{"compound": "Y6As3PS2", "space_group": "C2/m", "method": "r²SCAN", "Vzz at the P nucleus [×10²¹ V/m²]": 0.62, "P quadrupolar asymmetry parameter ηQ": 0.98, "Vzz at the S nucleus [×10²¹ V/m²]": -0.90, "S quadrupolar asymmetry parameter ηQ": 0.43, "magnitude of e²qQ/h at the S site [MHz]": 1.52, "S NQR frequency ν_NQR (highest line) [MHz]": 0.782}